Computed values

compound & symmetry & system & functional & remark & result \\
\hline
NiAs-type PtSn & P6₃/mmc & arsenic at the tin position (AsSn), 1 out of 24 & vdW-DF2 & - & near-Fermi-level density of states (DOS, window half-width ≈ 0.4 eV) 0.469 states/eV per atom \\
cubic titanium trialuminide & - & - & AM05 & - & near-Fermi-level density of states (DOS, window half-width ≈ 0.4 eV) 0.572 states/eV per atom \\
Heusler Co₂MnGa & - & molybdenum at the cobalt position (MoCo), 1 out of 16 & SOGGA & doubtful & near-Fermi-level density of states (DOS, window half-width ≈ 0.4 eV) 0.814 states/eV per atom; spin polarisation of the electronic states near the Fermi level 40.70 %; total spin moment per cell 30.33 μB; largest atomic spin magnetic moment 2.729 μB \\
FeMn₂Co₃Pt₄ & Amm2 & - & DFT-r2SCAN & - & near-Fermi-level density of states (DOS, window half-width ≈ 0.4 eV) 0.610 states/eV per atom; spin polarisation of the electronic states near the Fermi level -37.78 %; largest atomic spin magnetic moment 4.053 μB \\